r²SCAN gives C4 Ta1 Ti3 (Pm-3m) a bulk modulus of 286 GPa.

r2SCAN+rVV10 predicts that BaAgSb (I41md) has a bulk modulus of 47 GPa.